Computed values

L12 GaFe₃, +3% shear strain between [001] and [110]
functional: PET-OMat-S (machine-learned potential)
lowest optical phonon at the zone centre (negative if imaginary): 181.0 cm⁻¹

TiZrZn2 [Fm-3m]
functional: HSE
lowest optical phonon at the zone centre (negative if imaginary): 170.5 cm⁻¹